DFT results

Formula  Symmetry  Case  Method  Remark  Result
AlHMe2 adsorbed on Si(100)-(2×1), with one Cl on each dimer atom  -  coverage 0.85 per nm², reacted: split into AlCH4Cl (with Cl from the surface, on Cl) and CH3 (on Si), 1 Al-C bond opened  ωB97M-V//r²SCAN+rVV10  not checked against measurements; counts from the monomer, though the vapour can be largely dimers; other products may be lower  reactive adsorption energy from the gas (negative if exothermic) -1.48 eV
aqueous cleavage of the Sn-O bond of Sn(OH)3-OGa(OH)2(H2O) (a cluster model of an oxide of In, Ga, Zn or Sn, such as IGZO or ITO) by acid hydrolysis with H3O⁺  -  3 additional explicit water molecules, 1 M etchant, hydrolysis  ωB97M-V/SMD//B3LYP-D4  this method missed its lab check; the change with temperature is unreliable; the metal has fewer neighbors than in many solids, so may react far more easily than its film; the metal may hold too few waters; ωB97M-V's barriers on metals are below measured ones; forms with a further bridge, which can be much lower, were left out  Gibbs energy barrier at 80 °C (largest rise from the reactants or any minimum reached first) 44.0 kJ/mol; log10 of the Eyring rate per bond in s⁻¹ (80 °C, 1 mol/L of etchant) 6.4; Gibbs energy barrier at 160 °C (largest rise from the reactants or any minimum reached first) 44.8 kJ/mol; log10 of the Eyring rate per bond in s⁻¹ (160 °C, 1 mol/L of etchant) 7.5
BAs  F-43m  slip by 1/2[1-10] on (111), in the shuffle set, under 3% compressive strain along the plane's normal, counting the work against that constant stress  HSE06 on r²SCAN geometries  not checked against measurements  unstable stacking fault energy (also relaxed sideways) 3349 mJ/m²
In-Ga-Zn oxide (amorphous, 1:1:2 metal atomic ratio)  -  Ga atom (bonded to 4 O; 3.00 Å from the defect) at an O vacancy (charge +2; the missing O was bonded to 1 In and 2 Ga; nearest metals In at 2.2 Å, Ga at 3.0 Å, Ga at 3.0 Å, Zn at 3.1 Å and Ga at 3.4 Å)  LAK on r²SCAN geometries  such values missed their lab check; a learned potential made the glass  quadrupole coupling C_Q of ⁷¹Ga 25.3 MHz